The etch step (*N)3SiF + HF(g) → (*N)2SiF2 + *NH (HF breaking the Si-N back bond, with a neighbouring group of the surface as the proton's relay) on β-Si3N4(10-10) with 4.5 NH2 and 4.5 NH per nm² (1.32 nm² cell) was studied in r2SCAN+rVV10 (remark: this method missed its lab check on barriers), where its activation barrier relative to the adsorbed reactants equals 2.02 eV, its E(TS) − E(separated reactants) equals 1.07 eV and its energy barrier for the reverse reaction equals 1.51 eV.